With DFT-HSE06, we obtain for a random mixed crystal of InTa0.35Nb0.65O4 (P2/c, #13) an energy of the lowest conduction band near the k-point (0.23, 0, −0.4) above the valence-band top of 5.00 eV, an Ec(k) − E_VBM at zone-boundary k = (0, 0.5, 0) of 5.00 eV, an energy of the lowest conduction band near the k-point (0.04, 0.5, −0.13) above the valence-band top of 5.02 eV and an energy of the lowest conduction band near the k-point (0.27, 0.5, −0.36) above the valence-band top of 5.18 eV.
Calculations on a random mixed crystal of ZnSn0.125Ge0.875As2 (I-42d, #122) with DFT-HSE06 yield an Ec(k) − E_VBM at zone-boundary k = (0.5, 0.5, 0) of 1.32 eV.
Calculations on a random mixed crystal of CuAl0.5Sc0.5O2 (P63/mmc, #194) with DFT-HSE06 yield an Ec(Γ) − E_VBM of 3.60 eV.
With DFT-HSE06, we obtain for a random mixed crystal of Ga0.35Sc0.65TaO4 (P2/c, #13) an energy of the lowest conduction band near the k-point (0.12, 0, 0.36) above the valence-band top of 5.58 eV, an energy of the lowest conduction band near the k-point (0.29, 0.49, 0.35) above the valence-band top of 5.84 eV, an energy of the lowest conduction band near the k-point (0.05, 0.5, 0.34) above the valence-band top of 5.89 eV, an energy of the lowest conduction band near the k-point (0.36, 0, −0.39) above the valence-band top of 5.95 eV, an energy of the lowest conduction band near the k-point (0.3, 0, 0.18) above the valence-band top of 5.98 eV and an Ec(k) − E_VBM at zone-boundary k = (0, 0.5, 0) of 6.06 eV.
With DFT-HSE06, we obtain for a random mixed crystal of Cu0.75Ag2.25PSe4 (Pmn21, #31) an energy of the lowest conduction band near the k-point (0, 0, 0.37) above the valence-band top of 1.71 eV.
Calculations on a random mixed crystal of ZnSn(Sb0.896P0.104)2 (I-42d, #122) with DFT-HSE06 yield an Ec(k) − E_VBM at zone-boundary k = (0.5, 0.5, 0) of 0.79 eV and an Ec(k) − E_VBM at zone-boundary k = (0, 0, 1) of 1.01 eV.
Calculations on a random mixed crystal of Y2.167Sc3.833WO12 (R-3, #148) with DFT-HSE06 yield an energy of the lowest conduction band near the k-point (0.33, 0.5, 0.05) above the valence-band top of 4.79 eV, an energy of the lowest conduction band near the k-point (0.53, 0.27, 0.07) above the valence-band top of 4.79 eV, an Ec(k) − E_VBM at zone-boundary k = (0, 1, 0.5) of 4.83 eV and an energy of the lowest conduction band near the k-point (0.47, −0.4, 0.17) above the valence-band top of 4.90 eV.
With DFT-HSE06, we obtain for a random mixed crystal of Lu0.75Tb0.25VO4 (I41/amd, #141) (remark: 4f levels left out) an energy of the lowest conduction band near the k-point (0, 0, 0.2) above the valence-band top of 4.64 eV.